DFT results

| formula | case | theory | remark | work function Φ [eV] |
|---|---|---|---|---|
| CuClBr | isolated sheet | HSE06 | doubtful: this k-mesh is coarse for a metal | 6.31 |
| MoSSe | sheet | PBEsol | doubtful | 5.08 |
| TiMoTe4 | isolated sheet, +2% uniaxial strain along the shortest lattice vector | LDA | doubtful | 5.22 |
| VSe2 | isolated sheet | LDA | - | 5.27 |
| SnGeSc4Te8 | isolated sheet | PBEsol | doubtful | 4.91 |
| HfPtSe2Te2 | isolated sheet, biaxially strained in plane by -0.75% | PBEsol | doubtful | 4.63 |
| HfMoTe4 | sheet, +0.8% biaxial strain in its plane | LAK | doubtful: the cells may differ in a second way, such as a distortion that only some of them made, so their differences needn't come from the stated change | 5.26 |
| TiSnTaS6 | isolated sheet | LDA | doubtful | 5.95 |
| ZrVSb2Cl2 | sheet | LDA | doubtful | 4.74 |
| SnSeTe | isolated sheet | HSE06 | doubtful: this k-mesh is coarse for a metal | 5.44 |
| MnCl3 | isolated sheet, with the lattice vectors of TiCl3 | LDA | doubtful | 6.55 |
| VSnSe4 | sheet | PBEsol | - | 5.40 |
| HfZrBi2Br2 | sheet, +1.5% biaxial strain in its plane | LDA | - | 4.48 |
| WTaSTe3 | isolated sheet | PBE | doubtful | 4.77 |
| NiO | isolated sheet | HSE06 | doubtful: this k-mesh is coarse for a metal | 5.19 |
| HfSTe | isolated sheet | PBE | - | 4.65 |
| ZrSnS2Se2 | isolated sheet | LAK | - | 6.15 |
| SbVSe4 | sheet | PBE | not the ground state | 5.44 |
| TiSnSe4 | isolated sheet | r2SCAN | - | 5.95 |
| SnZrS2Te2 | isolated sheet, biaxially strained in plane by +0.75% | rev-vdW-DF2 | doubtful | 4.57 |
| Hg2In2O5 | isolated sheet | PBEsol | - | 7.37 |
| ZrSeTe | sheet | PBE | - | 4.88 |
| V3GeSe8 | isolated sheet, biaxially strained in plane by +1.2% | PBE | - | 5.31 |
| Sn2Pt2S4Te3Se | isolated sheet | HSE03 | doubtful: the step to a band edge, which was taken from another method's bands, may not hold here | 4.92 |